Calculations on polar orthorhombic (Pca21) Hf0.5Zr0.5O2 with Mg on 6.25% of the cation sites and compensating vacancies on 3.12% of the O sites (polar-phase (001) in-plane lattice, ε∥ = +2%, this phase in its lowest-energy epitaxial orientation, single quasirandom Hf15Zr15Mg2O62 supercell) with DFT-LDA (remark: not checked against measurements) yield an energy difference from the polar Pca2_1 film, E − E_film(Pca2_1) of -13.5 meV per formula unit.

Calculations on the surface reaction WCl6_ad → WCl5_ad + Cl_ad on Si-terminated WSi2(112) (tetragonal phase) in the presence of 7.2 coadsorbed H per nm² (slab cell with a surface area of 1.24 nm²) with harmonic transition-state theory on rev-vdW-DF2 (remark: this method missed its lab check on clean surfaces' barriers; the layer rearranges into a higher form than its reference, and a lower one may exist; any barrier to entering the layer is left out; no saddle, and the path may rise further; may be too fast, as any rise to the separated fragments isn't counted) yield a log10(reaction probability per collision from the gas) at 300 °C, site blocking by the layer ignored of 0.0.

Calculations on the N-H pair (N_{O}–H_{i}) in θ-Al2O3 (charge +1, spin 1/2, on the O site with 3 Al at a mean 1.79 Å, about C1 symmetry, nucleus: Al with 5 O at 1.87 to 2.03 Å and 1 N at 1.91 Å, 1.91 Å from the atom with the most spin) with DD-PBE0 on HSE06 geometries (remark: this charge is never the stable one) yield a quadrupole coupling constant CQ(²⁷Al) of -6.72 MHz and a Voronoi spin population of the atom of -0.002 electrons.

Calculations on OH on S's site in free-standing monolayer SnS (puckered) with HSE06 hybrid DFT (remark: one charge is never the lowest in HSE06 (negative U); such values missed their lab check) yield a trap level Et − Ev (+/0) of 1.61 eV, a trap depth Ec − Et (+/0) of 0.62 eV, a vacuum-aligned ε(+1/0) of -3.60 eV, a trap level Et − Ev (0/-) of 1.53 eV, a trap depth Ec − Et (0/-) of 0.71 eV and a vacuum-aligned ε(0/-1) of -3.69 eV.

Calculations on the F-Si pair (F_{O}–Si_{La}) in hexagonal La2O3 (charge +2, at a 6-fold site of O, Cs symmetry, atom: the defect's F, with 5 La and 5 O as neighbours) with r2SCAN meta-GGA yield an Einstein frequency along the stiffest axis (all other atoms fixed) of 270 cm⁻¹, a second-highest vibrational wavenumber from the single-atom partial Hessian (all other atoms frozen) of 201 cm⁻¹ and a lowest vibrational wavenumber from the single-atom partial Hessian (all other atoms frozen) of 196 cm⁻¹.

Calculations on an O atom (neighbours Ga at 1.87 Å (which has 4 O), Ga at 1.91 Å (4 O), Zn at 2.00 Å (4 O), Zn at 2.38 Å (5 O)) in gallium zinc oxide (amorphous, 1 Ga per 2 Zn) (pristine structure from quench run 2, 1 eV line broadening, absolute energy scale set by the measured peak of ZnO) with r2SCAN with a full core hole (remark: such values missed their lab check; a learned potential made the glass) yield an O K-edge absorption threshold (taken at a cross-section of 0.25 Mb) of 532.76 eV, a center of gravity of the O K-edge absorption from 528 to 548 eV of 538.61 eV, an oxygen K-edge absorption peak energy (1st of 2 peaks) of 534.8 eV and an energy position of oxygen K-edge XANES peak 2 of 2 of 536.8 eV.

With RPBE//r2SCAN+rVV10, we obtain for the etch step *Ta + *F → TaF(g) (the Ta is an adatom, and takes F from the terrace) on Ta(110) with a terrace F density of 0.8 per nm² (1.23 nm² slab cell) (remark: not checked against measurements) a surface reaction energy before product desorption of -0.10 eV.

With r2SCAN meta-GGA, we obtain for an In atom (bonded to 5 O and 1 H; to 5 O without the defect; 1.88 Å from the defect) at an O vacancy holding two H (charge 0; as two H on metals; the missing O was bonded to 1 In and 2 Ga; nearest metals Ga at 2.0 Å, Ga at 2.1 Å, In at 2.4 Å, In at 2.9 Å and Ga at 3.6 Å) in indium gallium oxide (amorphous, 2 In per 1 Ga) (remark: such values missed their lab check, which had only other elements; a learned potential made the glass; the sign means little, as η is near 1) a ¹¹⁵In quadrupolar coupling constant C_Q of 195 MHz and an electric field gradient asymmetry parameter of 0.94.

Calculations on a substitutional chlorine impurity (Cl_O) in an amorphous oxide of In and Ga in the atomic ratio 1:2 with HSE06 hybrid DFT (remark: a learned potential made the glass; not checked against measurements; a lower hop is often missed; one hop doesn't show how mobile it is) yield a σ(Em,min) over sites, Cl single hop, q = +1 of 0.81 eV.

With PBEsol on r2SCAN geometries, we obtain for Rh diffusion via vacancies in titanium silicide (TiSi) [Pnma, No. 62] (Ti-site substitution plus Ti vacancy, b < c < a cell convention) (remark: not checked against measurements) a binding energy of the solute–vacancy pair (positive values mean binding) of 0.46 eV.

With RPBE, we obtain for O diffusion along the Σ19 (331)[1-10] symmetric tilt grain boundary in fcc Cu (remark: the same calculation in r2SCAN missed its lab check) a segregation energy relative to the most stable site in bulk Cu (negative = favourable) of -0.89 eV.

With r2SCAN+rVV10, we obtain for Mo_3/CH3–Si(111) (one CH3 on each top-layer Si atom) (remark: this method missed its lab check; reactions weren't searched for, so a lower one may exist) an energy of the configuration with broken surface bonds relative to the lowest-energy intact one of -5.19 eV.

Calculations on InAlP2 (P-4m2) with Be on 12.5% of the Al sites (1.4×10²¹ cm⁻³) (ordered alloy, periodic array of neutral dopants, at the undoped r2SCAN lattice, no spin-orbit coupling) with LAK on r2SCAN geometries (remark: not checked against measurements) yield a Fermi level position below the valence band maximum of the undoped host at the same hole concentration with a jellium background of 0.279 eV.

With r2SCAN + harmonic transition-state theory, we obtain for oxygen vacancy near the Si4O5N2/Si(001) interface (4.7 Å into the amorphous Si4O5N2 from interface 1, total charge 0, reaction: among the atoms of Si-Si + HF, a step that breaks F-H and forms Si-H and Si-F) (remark: one path at one site in one model; a more direct path may be much lower; may include a change elsewhere in the stack; the products have a lower arrangement; only H's modes are counted, with one too many at the saddle; no tunnelling; not checked against measurements) a reverse H/D kinetic isotope effect at 125 °C of 0.8 and a reverse H/D kinetic isotope effect at 400 °C of 0.9.

Calculations on the band of the rock of CH3 bonded to three Ru (4 modes per cell) at the reacting site before the step AlMe2* → AlMe* + Me* (earlier: AlMe3 monomer dissociates at its bond to Me) on clean Ru(0001) (1.0 nm² per periodic cell) with DFT (PBEsol) (remark: such values missed their lab check in r2SCAN+rVV10; one Me had left the Al atom beforehand, which the equation doesn't show; other bonds also changed, which the equation doesn't show) yield an intensity-weighted band centre (harmonic) of 425 cm⁻¹.

With LAK on r2SCAN geometries, we obtain for GaAlAs2 (P-4m2) with Se on 1.56% of the As sites (3.4×10²⁰ cm⁻³) (ordered alloy, periodic array of neutral dopants, at the undoped r2SCAN lattice, no spin-orbit coupling) (remark: not checked against measurements; the sampled k-points may miss some valleys) a Fermi energy EF above the conduction-band minimum (CBM) of 0.309 eV.

With HSE06 on r2SCAN geometries, we obtain for an O atom (neighbours Ga at 1.79 Å (which has 3 O), Ga at 2.07 Å (5 O), In at 2.13 Å (4 O); 2.61 Å from the defect) at an O vacancy with one H 3.9 Å away (charge 0; as H on metal; the missing O was bonded to 1 In and 2 Ga; the metals nearest to the vacant site are Ga at 1.8 Å, In at 1.8 Å, Ga at 2.3 Å, In at 3.3 Å and Ga at 3.5 Å) in amorphous In-Ga oxide (In:Ga = 1:5) (remark: a learned potential made the glass; this form is never the stable one in HSE06) a s-like net spin within the atom's PAW radius of 0.002 electrons and an atomic p spin population (PAW sphere) of 0.060 electrons.

Calculations on a surface Ru atom (bonded to 6 Al and 4 Ru, and to 2 C of the adsorbate; 0.2 Å above the adsorbate-free surface's top heavy atom; one of 2 alike) beside intact adsorbed phenol on bare RuAl(110) (coverage 1.00 per nm²) with r2SCAN on r2SCAN+rVV10 geometries yield a ground-state partial charge on Ru from Bader analysis of -1.42 e, a final-state partial charge on Ru from Bader analysis, including the charge of the core hole of -1.33 e and an initial-state ΔBE(Ru 3d5/2) range across like atoms (max − min) of 0.06 eV.

Calculations on a free-standing (010) slab of polar orthorhombic (Pca21) ZrO2 with 6 cation layers (2×1 surface supercell, polar axis c, bare, 1 Ti on the Zr sublattice per 54 Å² cell, dopants in the middle layers) with r2SCAN on r2SCAN+rVV10 geometries (remark: not checked against measurements) yield a dopant solution energy (rutile TiO2 consumed, monoclinic ZrO2 formed) of -0.021 eV per Ti and an absolute value of the change in the vacuum potential jump on dopant incorporation of 0.19 eV.

Calculations on a Si atom (bonded to 2 Cl, and to O of the surface) of intact adsorbed SiCl2 on amorphous HfO2 with 6.7 OH per nm² (coverage 0.84 per nm²) with PBEsol ΔSCF on r2SCAN+rVV10 geometries (remark: not checked against measurements; one small patch, and a learned potential made the glass; a bond of the surface opens) yield a Si 2p3/2 chemical shift referenced to the silicon atom bonded to 2 Cl in the free SiCl2 molecule of -3.93 eV.

With ωB97X-D3(BJ), we obtain for the precursor complex for the gas-phase IrH(PF3)4 + SiH2 → Ir(SiH3)(PF3)4 insertion (singlet spin state) an Ir-H internuclear distance for the bond broken in going from reactants to products of 1.62 Å, an iridium-hydrogen bond order from Mayer analysis for the bond that the reaction breaks of 0.70, a r_Ir–Si (bond formed during the reaction) of 2.76 Å, a Mayer bond order of the Ir–Si bond formed in the reaction of 0.44, a r_Si–H (bond formed during the reaction) of 3.34 Å and a Mayer bond order of the Si–H bond formed in the reaction of 0.00.

Calculations on an ordered monolayer of the thiol C4H10S (R-SH → RS* + ½ H2, R = butyl) on clean Nb(110) (areal density 3.72 nm⁻², 2-molecule supercell) with rev-vdW-DF2 (remark: not checked against measurements) yield an energy change per molecule on reaction of the gas with the uncoated surface (negative if energy is released) of -3.02 eV, an area-normalized reaction energy with respect to the uncoated substrate and the vapor (negative values favorable) of -11.2 eV/nm² and a work function of the bare surface of 4.71 eV.

Calculations on the Ga-Cu pair (Ga_{Si}–Cu_{i}) in alpha-quartz SiO2 (charge 0, atom: O with 1 Si at 1.61 Å, 1 Ga at 1.87 Å and 1 Cu at 2.01 Å, 1.9 Å from the defect) with PBEsol ΔSCF on r2SCAN geometries (remark: such values missed their lab check) yield an O 1s XPS chemical shift relative to the defect-free host of -0.64 eV.

Calculations on a Zn atom (bonded to 4 O at 1.89 to 2.02 Å) in amorphous multicomponent oxide with In, Ga and Zn cations in a mole ratio of 2:1:3 (quenched sample no. 7, free of defects) with r2SCAN with semicore states (remark: such values missed their lab check; a learned potential made the glass) yield a ⁶⁷Zn quadrupolar coupling constant C_Q of 14.5 MHz.